## TaNbCrMn (space group F-43m)
r2SCAN results
nearest neighbours (Nb–Cr): 2.66 Å
nearest neighbours (Ta–Cr): 2.66 Å
nearest neighbours (Ta–Mn): 2.66 Å